Computed values

We ran r²SCAN on O interstitial defect in the vicinity of the monoclinic HfO<sub>2</sub>(001)/a-SiO<sub>2</sub> interface (2.1 Å into the monoclinic HfO2 from interface 1, bonded to 1 O at charge +2, bonded to 1 Hf + 2 Si at charge -2) (remark: one site in one model; includes a wider rearrangement of the stack; the defect moves or rebonds away from this site; not converged with the cell's size; the same calculation in HSE06 missed its lab check) and found that its (0/-2) charge transition level above the VBM of monoclinic HfO<sub>2</sub> is 1.51 eV.